DFT results

| Crystal | Space group | System | Theory | Remark | Surface energy γ [J m-2] |
|---|---|---|---|---|---|
| half-Heusler TiPtSn | - | (111) face | r2SCAN+rVV10 | - | 1.86 |
| Li2AuGe | F-43m | (110) surface | DFT (PBE) | - | 0.72 |
| yttrium titanium silicide (YTi2Si) | Cmcm | (010) face | r2SCAN meta-GGA | - | 0.86 |
| cubic LiRhO2 | - | (100) face | r2SCAN meta-GGA | - | 1.28 |
| nickel gallium silicide (NiGaSi) | F-43m | (331) face, nonmagnetic calculation | r2SCAN meta-GGA | - | 1.49 |
| iridium thallium germanide (IrTlGe) | P4/nmm | (001) face | r2SCAN+rVV10 | - | 0.20 |
| PdSnF8 | C2/m | (100) surface | rev-vdW-DF2 | - | 0.11 |
| calcium samarium magnesium germanide (Ca2SmMg4Ge4) | Immm | (121) face | r2SCAN meta-GGA | - | 0.73 |
| rhombohedral BN | - | (11-20) face | r2SCAN+D4 | - | 4.04 |
| Mg2TiTa3O12 | Cmm2 | (100) surface | r2SCAN meta-GGA | - | 0.85 |
| rhodium telluride (Rh3Te2) | Cmcm | (130) face | r2SCAN meta-GGA | - | 0.78 |
| YAuTl | F-43m | (311) surface | r2SCAN meta-GGA | - | 0.93 |
| YScAg2 | Fm-3m | (111) surface | DFT (PBE) | - | 1.13 |
| Cu3Au-type Zr3In | - | (110) face | DFT (PBE) | - | 1.74 |
| LiAl | Pm-3m | (100) surface | r2SCAN+rVV10 | - | 1.01 |
| Ba5Ge3H | I4/mcm | (112) face, a different cut | r2SCAN+rVV10 | - | 0.70 |
| ytterbium cobalt germanide (YbCo2Ge2) | I4/mmm | (001) face, another termination, nonmagnetic calculation | r2SCAN meta-GGA | - | 1.46 |
| silver gold tin oxide (Ag5Au3Sn4O12) | P-62m | (11-22) face | r2SCAN meta-GGA | - | 0.90 |
| potassium platinum antimonide (KPtSb) | P63/mmc | (10-13) face | DFT (PBE) | perhaps lowered by a distortion | 0.39 |
| neodymium beryllium silicide (NdBeSi) | P63/mmc | (10-12) face | r2SCAN meta-GGA | - | 1.34 |
| tantalum vanadium oxide (TaVO5) | Pnma | (100) face | r2SCAN meta-GGA | - | 0.54 |
| Sc2Au intermetallic | Pnma | (010) face | r2SCAN meta-GGA | - | 1.51 |
| magnesium scandium aluminum oxide (MgScAlO4) | R3m | (10-11) face | r2SCAN meta-GGA | - | 1.32 |
| Pt3Ga7 intermetallic | Im-3m | (110) face, a different cut | r2SCAN+rVV10 | - | 1.37 |
| barium rhodium boride (Ba2Rh5B4) | C2/m | (20-1) face | r2SCAN meta-GGA | - | 0.79 |
| iridium platinum germanide (IrPtGe) | Pnma | (010) face | r2SCAN meta-GGA | - | 1.80 |
| CeNi4In intermetallic | F-43m | (100) face, a different cut | r2SCAN meta-GGA | - | 1.64 |
| B2 ScMg | Pm-3m | (210) surface | r2SCAN meta-GGA | - | 1.18 |
| BaInSiH | P3m1 | (11-20) face | r2SCAN+rVV10 | - | 0.92 |
| Au3InBi | Cc | (201) surface | r2SCAN+rVV10 | - | 0.71 |
| barium nickel carbide (BaNiC2) | Amm2 | (100) face, nonmagnetic calculation | r2SCAN meta-GGA | - | 0.94 |
| YNi2Ir3 | P6/mmm | (10-11) surface, no spin | r2SCAN meta-GGA | - | 2.33 |